Computed values

Compound & Space group & Method & Result \\
\hline
ZrNi4Ag & F-43m & r2SCAN & formation enthalpy -0.32 eV atom⁻¹ \\
Bi2Pd9V & #123 & r2SCAN & electric field gradient (EFG) V_zz at vanadium nuclei -2.25 ×10²¹ V/m²; EFG asymmetry (V) 0.00; magnitude of C_Q(V) 2.83 MHz; highest-frequency V NQR line 0.606 MHz; electric field gradient (EFG) V_zz at bismuth nuclei 4.32 ×10²¹ V/m²; EFG asymmetry (Bi) 0.00 \\
Cl6CsKPb & #149 & r2SCAN+rVV10 & energy spacing of the two uppermost valence bands 0.00 eV \\
F2La2OSe & #176 & r2SCAN & electron effective mass m* 0.94 m₀ \\